compound  space group  case  method  result  expt.
trigonal YZr2Po3Te3  P-31m  -  r2SCAN+rVV10  net magnetic moment μ 0.00 μB/atom  -
polar o-phase HfO2 with 1 extra La, 1 extra Zr, 2 missing Hf, 1 missing O and a net charge of −2 (model 04679a)  -  -  Ours   (PBEsol)  energy difference ΔE with respect to the starting configuration -0.45 eV  -
chalcopyrite-type zinc tin diphosphide  -  -  HSE06 hybrid DFT  calculated direct gap Eg^dir 1.73 eV  band gap 1.45 eV (298 K)
trigonal Zr2CH  P3m1  -  r2SCAN meta-GGA  net magnetic moment μ 0.16 μB/atom  -
orthorhombic LaNiGa2  Cmmm  -  DFT (PBEsol)  net magnetic moment μ 0.00 μB/atom  -
monoclinic TaSbO5  Cc  -  r2SCAN meta-GGA  net magnetic moment μ 0.00 μB/atom  -
rhombohedral KAcTe2  R-3m  -  r2SCAN+rVV10  cell volume per atom 40.8 A^3/atom  -
GaInAsSb on Ge7Sn at +1% strain, cation first  -  -  DFT (PBEsol)  absolute value of the barrier strain 4.16 %  -
orthorhombic K2CuNbSe4  Fddd  -  r2SCAN+rVV10  cell volume per atom 28.4 A^3/atom  -
(010)-oriented orthorhombic AcPd surface  Cmcm  -  r2SCAN+rVV10  vacuum work function 2.50 eV  -
rhombohedral CdCl2 (cadmium dichloride)  R-3m  -  r2SCAN+rVV10  theoretical density 4.11 g/cm3; energy relative to competing phases -135 meV/atom; cohesive energy 2.75 eV per atom  density 4.047 g/cm³ (298 K, specific gravity), cohesive energy 2.53 eV per atom
tetragonal YTiSi  P4/nmm  -  r2SCAN meta-GGA  E_form -0.74 eV per atom  -
orthorhombic Y2HfS5  Pnma  -  r2SCAN meta-GGA  E_form -2.17 eV per atom  -
CsInZr2O6  P-1  -  r2SCAN+rVV10  calculated band gap 4.34 eV  -
(001)-oriented monoclinic Cs4Zr6SbTe11 surface  Pm  another cut  r2SCAN meta-GGA  surface formation energy 0.42 J m-2  -
hexagonal Os2B3  P6_3/mmc  H_i  r2SCAN meta-GGA  H binding energy (one added atom) -1.85 eV; relaxation volume Ω_rel of an interstitial hydrogen atom 3.8 Å3; change in total magnetic moment of the cell on adding one H atom 0.00 μ_B  -
WZ-GaN layer (thickness d = 40 µm, doping N = 2 × 10¹⁵ cm⁻³)  -  -  DFT (PBEsol)  excess energy over the binary phases 0.0 meV/atom  -
tetragonal Mn2Ni3Sb2  P-4m2  -  r2SCAN meta-GGA  E_form -0.26 eV per atom  -
(01-12)-oriented trigonal Li3LaBi2 surface  P-3m1  -  r2SCAN+rVV10  surface formation energy 0.66 J m-2  -
(110)-oriented tetragonal Ti4NbTe4 surface  I4/m  -  RPBE  energy of hydrogen adsorption with the revised Perdew–Burke–Ernzerhof (RPBE) functional -0.02 eV  -
SnO  P213  -  r2SCAN meta-GGA  net magnetic moment μ 0.00 μB/atom  -
MoS2: monolayer MoS2 with 2 C and 1 O added, and 2 S removed, structure 44f22a  -  -  Ours   (PBEsol)  energy difference ΔE with respect to the starting configuration -0.68 eV  -
Zr2CuSb3  P-4m2  (001) surface  r2SCAN meta-GGA  vacuum work function 4.66 eV  -
Si: the Si(001) surface with 2 F added, structure 4a92a6  -  -  Ours   (PBEsol)  energy difference ΔE with respect to the starting configuration -0.34 eV  -